Within HISS, Ag1 Al5 Co2 Cu2 (Cm, no. 8) (remark: doubtful: the average over energy may be far from the value at the Fermi level itself, and can even change the other way) is found to have an electronic density of states near the Fermi level (within about 0.4 eV) of 0.217 states/eV per atom.
Al2 Co1 Cu8 Pt3 (Pm, no. 6) was studied in DFT (PBEsol), where its crystal density equals 11.24 g cm⁻³, its average nearest-neighbor distance equals 2.524 Å, its a-axis lattice constant equals 4.624 Å, its unit-cell edge length b equals 2.681 Å, its length of lattice vector c equals 14.46 Å and its ∠(a, c) of the conventional cell equals 96.23 deg.
The (11-20) face of Au1 H2 Li1 (R-3m, no. 166) (11.0-Å-thick slab) was studied in hybrid DFT (HSE06) (remark: doubtful: the k-points may have missed a band edge, or a crossing of bands), where its theoretical band gap Eg equals 1.6 eV.
Within DFT (r2SCAN), a silicon atom occupying a gallium lattice site (Si_Ga) in a sheet of ordered In0.5Ga0.5S0.5Se0.5 (substitution level 1/9) is found to have an a-axis lattice constant of 3.838 Å, a thickness excluding van der Waals radii of 5.007 Å, a ⟨d⟩ from the doped site to its 4 NNs of 2.323 Å and an areal strain based on area per atom of 1.311 %.
Within SCAN+rVV10, substitutional manganese (Mn_Cu) in fcc Cu (with 12.5% manganese) is found to have an electronic density of states near the Fermi level (within about 0.4 eV) of 0.329 states/eV per atom, a spin polarization around the Fermi energy of -11.63 %, a total spin magnetic moment of the cell of 4.198 μ_B and a highest spin magnetic moment among all atomic sites of 3.998 μ_B.
Within DFT (r2SCAN), a neutral Au vacancy in TiPtAuCu (I-4m2) (32-atom cell) is found to have a mean outward relaxation of the nearest neighbours around the defect of -0.070 Å and a largest host-atom relaxation distance of 0.159 Å.
An arsenic atom occupying a phosphorus lattice site (As_P) in ordered GaP0.5Sb0.5 (I-42d, no. 122) (substitution level 1/10) was studied in DFT (r2SCAN), where its a-axis lattice constant equals 5.805 Å, its length of lattice vector c equals 11.52 Å, its ⟨d⟩ from the doped site to its 4 NNs equals 2.459 Å and its lattice volume change on a per-atom basis equals 0.608 %.
Sb substituting for Ru in B2 RuAl (Pm-3m) (1 in 16) was studied in mBEEF, where its electronic density of states near the Fermi level (within about 0.4 eV) equals 0.547 states/eV per atom.
Within DFT (r2SCAN), the (010) face of Cu1 Hg1 In1 Te3 (Cm, no. 8) (6.7-Å-thick slab) is found to have an EA of 4.0 eV.
Pb substituting for Nb (12-fold site) in Nb3B2 (P4/mbm) (16.7% Pb) was studied in DFT (LDA), where its electronic density of states near the Fermi level (within about 0.4 eV) equals 0.482 states/eV per atom.
Within HSE12s, the (11-20) face of C2 Hf2 N1 Ta1 (P3m1, no. 156) (8.0-Å-thick slab) is found to have an electronic density of states near the Fermi level (within about 0.2 eV) of 0.306 states/eV per atom.
Within hybrid DFT (HSE06), ordered Sn0.25Ge0.75Se2 (C2, no. 5) is found to have a theoretical largest Eg near the Fermi energy of 2.538 eV and a theoretical energy gap between occupied and unoccupied states of 2.538 eV.